Computed values

amorphous SiO₂ with an OH coverage of 4.1 nm⁻², etch step (*O)2SiF(OH) + HF(g) → (*O)SiF2(OH) + *OH (HF breaking the Si-O back bond), initial Si site coordination: 1 F at 1.59 Å + 3 O at 1.59/1.61/1.63 Å, A_cell = 1.45 nm² by r²SCAN+rVV10 (remark: this method missed its lab check on barriers; a higher saddle may lie on the way; one patch of a glass that a learned potential made; one site of one small amorphous model; the reference surface relaxed to a lower form; the surface is metastable, as it has a lower form) => activation barrier (from the adsorbed state) 1.10 eV, transition-state energy (relative to the separated reactants) 0.31 eV, reverse barrier 0.73 eV